When one Kr atom in vitreous MgAl<sub>2</sub>O<sub>4</sub> (at one cell's bottleneck, in a ring of 5 Al, 1 Mg and 6 O atoms, centred 1.3 Å from the nearest atom of the undisturbed glass, closest contact Kr to O 2.50 Å) is calculated with r2SCAN on r2SCAN+rVV10 geometries (remark: not checked against measurements; a learned potential made the glass; bonds of the glass change; a lower path may be missing), the bottleneck energy of the easiest permeation path through the glass, relative to the permeant in vacuum is 6.03 eV and the energy barrier for diffusion along the easiest path through the glass (highest point minus lowest-energy site) is 3.59 eV.

We ran rev-vdW-DF2 on r2SCAN+rVV10 geometries on one Ne atom in vitreous Al<sub>3</sub>O<sub>3</sub>N (at one cell's bottleneck, in a ring of 5 Al, 1 N and 4 O atoms, centred 1.07 Å from the nearest atom of the undisturbed glass, closest contact Ne to Al 2.10 Å) (remark: not checked against measurements; a learned potential made the glass; bonds of the glass change) and found that its bottleneck energy of the easiest permeation path through the glass, relative to the permeant in vacuum is 3.31 eV and its energy barrier for diffusion along the easiest path through the glass (highest point minus lowest-energy site) is 2.52 eV.

When one H2 molecule in vitreous CaMgSi<sub>2</sub>O<sub>6</sub> (at one cell's bottleneck, in a ring of 1 Ca, 2 Mg, 2 Si and 5 O atoms, centred 1.73 Å from the nearest atom of the undisturbed glass, closest contact H to O 1.81 Å) is calculated with PBE0-D3(BJ) on r2SCAN+rVV10 geometries (remark: not checked against measurements; a learned potential made the glass), the bottleneck energy of the easiest permeation path through the glass, relative to the permeant in vacuum is 1.28 eV and the energy barrier for diffusion along the easiest path through the glass (highest point minus lowest-energy site) is 1.25 eV.

We ran rev-vdW-DF2 on r2SCAN+rVV10 geometries on one H2 molecule in vitreous In<sub>2</sub>O<sub>3</sub> (remark: not checked against measurements; a learned potential made the glass; for the intact gas, which may also react with the glass; in some cells a lower path may be missing, or the barrier is only a lower bound for its path) and found that its energy barrier for permeation from the gas phase to the highest saddle point on the most favourable path through the glass, median across 5 simulation cells is 2.07 eV and its activation energy for diffusion, from the most stable site to the top of the easiest path through the glass (median of 5 cells) is 1.82 eV.

We ran r2SCAN+rVV10 on one He atom in vitreous TiSi<sub>2</sub>O<sub>6</sub> (at one cell's bottleneck, in a ring of 3 Ti, 3 Si and 6 O atoms, centred 2.26 Å from the nearest atom of the undisturbed glass, closest contact He to O 2.40 Å) (remark: not checked against measurements; a learned potential made the glass) and found that its bottleneck energy of the easiest permeation path through the glass, relative to the permeant in vacuum is 0.25 eV and its zero-point contribution to the permeation barrier is 0.05 eV.

We ran rev-vdW-DF2 on r2SCAN+rVV10 geometries on one He atom in vitreous Na<sub>2</sub>Si<sub>2</sub>O<sub>5</sub> (at one cell's bottleneck, in a ring of 2 Na, 4 Si and 6 O atoms, centred 1.56 Å from the nearest atom of the undisturbed glass, closest contact He to Na 2.22 Å) (remark: not checked against measurements; a learned potential made the glass; bonds of the glass change) and found that its bottleneck energy of the easiest permeation path through the glass, relative to the permeant in vacuum is 0.67 eV and its energy barrier for diffusion along the easiest path through the glass (highest point minus lowest-energy site) is 0.68 eV.

When one Ne atom in vitreous SnO<sub>2</sub> (at one cell's bottleneck, in a ring of 4 Sn and 4 O atoms, centred 1.66 Å from the nearest atom of the undisturbed glass, closest contact Ne to O 2.08 Å) is calculated with PBE0-D3(BJ) on r2SCAN+rVV10 geometries (remark: not checked against measurements; a learned potential made the glass; bonds of the glass change), the bottleneck energy of the easiest permeation path through the glass, relative to the permeant in vacuum is 2.82 eV and the energy barrier for diffusion along the easiest path through the glass (highest point minus lowest-energy site) is 2.22 eV.

We ran PBE0-D3(BJ) on r2SCAN+rVV10 geometries on one He atom in a-SiOₓ (x = 1.75, Si<sub>40</sub>O<sub>70</sub> model) (at one cell's bottleneck, in a ring of 8 Si and 7 O atoms, centred 2.25 Å from the nearest atom of the undisturbed glass, closest contact He to O 2.35 Å) (remark: not checked against measurements; the glass is a bond-switching model) and found that its bottleneck energy of the easiest permeation path through the glass, relative to the permeant in vacuum is 0.22 eV and its energy barrier for diffusion along the easiest path through the glass (highest point minus lowest-energy site) is 0.26 eV.

When one H2O molecule in vitreous ZrSiO<sub>4</sub> (at one cell's bottleneck, in a ring of 2 Zr, 4 Si and 6 O atoms, centred 2.05 Å from the nearest atom of the undisturbed glass, closest contact H to O 1.90 Å) is calculated with rev-vdW-DF2 on r2SCAN+rVV10 geometries (remark: not checked against measurements; a learned potential made the glass; bonds of the glass change; for the intact gas, which may also react with the glass; one of the path's saddles is unconfirmed, so the barrier may be too low; a lower path may be missing), the bottleneck energy of the easiest permeation path through the glass, relative to the permeant in vacuum is 0.50 eV and the energy barrier for diffusion along the easiest path through the glass (highest point minus lowest-energy site) is 1.38 eV.